{"formula": "orthorhombic Ba3Al2Si2", "sg": "Immm, No. 71", "xc": "PBE", "D(E) averaged from about 0.2 eV below to about 0.2 eV above EF [states/eV per atom]": 0.481}
{"formula": "tetragonal TiTaRuCo", "sg": "P4mm, No. 99", "case": "(110) surface, 8.7 Å thick film", "xc": "PBE", "D(E) averaged from about 0.2 eV below to about 0.2 eV above EF [states/eV per atom]": 0.842, "spin polarisation in the vicinity of the Fermi level [%]": 22.67, "largest local magnetic moment (spin contribution) [μB]": 1.160}
{"formula": "orthorhombic Ta2NbC3", "sg": "Immm, No. 71", "case": "(001) surface, 9.4 Å thick film", "xc": "r2SCAN", "D(E) averaged from about 0.2 eV below to about 0.2 eV above EF [states/eV per atom]": 0.344}
{"formula": "NbSiAs", "case": "(100) slab, ca. 10 Å thick, outermost arsenic exchanged for gallium", "xc": "PBEsol", "D(E) averaged from about 0.2 eV below to about 0.2 eV above EF [states/eV per atom]": 0.760}
{"formula": "orthorhombic VPtNi", "sg": "Imm2, No. 44", "case": "(010) surface, 5.5 Å thick film", "xc": "PBEsol", "D(E) averaged from about 0.2 eV below to about 0.2 eV above EF [states/eV per atom]": 1.700}
{"formula": "hexagonal HfReSi", "sg": "P-62m, No. 189", "case": "(10-10) surface, 12.0 Å thick film", "xc": "PBEsol", "D(E) averaged from about 0.2 eV below to about 0.2 eV above EF [states/eV per atom]": 0.492}
{"formula": "monoclinic ordered Zr0.5Ti0.5Se2", "sg": "P2/m, No. 10", "xc": "LDA", "D(E) averaged from about 0.2 eV below to about 0.2 eV above EF [states/eV per atom]": 0.233}
{"formula": "trigonal hafnium ditelluride (HfTe2)", "sg": "P-3m1, No. 164", "case": "two-dimensional crystal, 4L", "xc": "PBE+D3(BJ)", "D(E) averaged from about 0.2 eV below to about 0.2 eV above EF [states/eV per atom]": 0.286}
{"formula": "zinc-blende FeN", "sg": "F-43m", "case": "(110) surface, 8.9 Å film", "xc": "LDA", "remark": "doubtful", "D(E) averaged from about 0.2 eV below to about 0.2 eV above EF [states/eV per atom]": 0.626}
{"formula": "monoclinic RuRh", "sg": "C2/m, No. 12", "xc": "rev-vdW-DF2", "D(E) averaged from about 0.2 eV below to about 0.2 eV above EF [states/eV per atom]": 1.155, "⟨vF⟩ [10⁵ m/s]": 4.107}
{"formula": "Ti5NbN6", "sg": "C2/m", "case": "(100) surface, 19.1 Å film", "xc": "rev-vdW-DF2", "D(E) averaged from about 0.2 eV below to about 0.2 eV above EF [states/eV per atom]": 0.433}
{"formula": "rhombohedral ordered In0.5Ga0.5As0.5Sb0.5", "sg": "R3m, No. 160", "case": "(11-20) surface, 6.4 Å thick film", "xc": "LDA", "remark": "doubtful", "D(E) averaged from about 0.2 eV below to about 0.2 eV above EF [states/eV per atom]": 0.102}
{"formula": "Ti2HgSn", "sg": "Pmmm", "case": "(110) surface, 4.8 Å film", "xc": "r2SCAN", "D(E) averaged from about 0.2 eV below to about 0.2 eV above EF [states/eV per atom]": 1.094}
{"formula": "CoGa", "case": "(110) film, about 12 Å thick, with Al for the outermost Ga", "xc": "r2SCAN", "D(E) averaged from about 0.2 eV below to about 0.2 eV above EF [states/eV per atom]": 0.533}
{"formula": "orthorhombic Au2InSn", "sg": "Pmn21, No. 31", "case": "(100) surface, 6.1 Å thick film", "xc": "r2SCAN", "remark": "doubtful", "D(E) averaged from about 0.2 eV below to about 0.2 eV above EF [states/eV per atom]": 0.344}
{"formula": "monoclinic AgCu2Al3", "sg": "C2, No. 5", "case": "(100) surface, 9.1 Å thick film", "xc": "r2SCAN", "remark": "doubtful", "D(E) averaged from about 0.2 eV below to about 0.2 eV above EF [states/eV per atom]": 0.333}